Simulation summary

r²SCAN run on ScAlCO (P63mc) finished: wavenumber of the lowest-lying optical phonon at the Brillouin zone centre (negative if imaginary) = 129.6 cm⁻¹, mean κ_lat (T = 300 K) = 28.21 W/mK, κ_lat ⊥ c at 300 K = 29.95 W/mK, κph ∥ c at 300 K = 24.73 W/mK, direction-averaged lattice contribution to the thermal conductivity at 300 K with every element isotopically pure = 28.23 W/mK
GGA-PBEsol run on IrSnTe (P2_1/c), -4.5% isotropic strain within the (001) plane finished: volume = 21 A^3/atom